DFT results

Q: What does r²SCAN+rVV10 give for tetrakis(dimethylamido)hafnium adsorbed on a full inhibitor layer of isopropanol (bound by iPrOH → C3H7O* + ½ H2; 3.8 per nm²) on pristine Ru(0001) (1.57 nm² supercell)?
A: The closest-contact distance r_min from adsorbate H to inhibitor H is 2.16 Å, the precursor Hf height relative to the top of the undisturbed layer (highest heavy atom) is 3.7 Å and the Q_Bader(adsorbate) is 0.02 e.

Task: estimate the r²SCAN+rVV10 result for bis(tert-butylimido)bis(dimethylamido)molybdenum adsorbed on a full inhibitor layer of butanethiol (bound by BuSH → C4H9S* + ½ H2; 5.9 per nm²) on pristine Mo(110) (1.54 nm² supercell).
Answer: closest-contact distance r_min from adsorbate H to inhibitor H 2.17 Å, precursor Mo height relative to the top of the undisturbed layer (highest heavy atom) 4.2 Å and Q_Bader(adsorbate) 0.01 e